DFT results

K<sub>2</sub>TaI<sub>6</sub> (Fm-3m, #225)
functional: SCAN
calculated band gap: 0.00 eV

Y<sub>3</sub>Pd<sub>2</sub>Al<sub>7</sub> (R-3m, #166), +1% uniaxial strain along [0001]
functional: r²SCAN
calculated band gap: 0.00 eV

Mn<sub>2</sub>Fe<sub>3</sub>Pt<sub>2</sub>Ni<sub>3</sub> (P4/mmm, #123)
functional: GGA-PBEsol
remark: not the ground state
calculated band gap: 0.00 eV

VWNi<sub>8</sub> (Pmmm, #47)
functional: GGA-PBEsol
calculated band gap: 0.00 eV

LaRu<sub>2</sub>FeO<sub>6</sub> (R3, #146)
functional: GGA-PBEsol
calculated band gap: 0.00 eV

F (Cmce)
functional: GW (G0W0@HSE06)
calculated band gap: 10.90 eV

InGa2BP4 (R3m)
functional: HSE06
calculated band gap: 0.94 eV

In2Ga4Te3S3 (Cm)
functional: HSE06+D3(BJ)
calculated band gap: 1.88 eV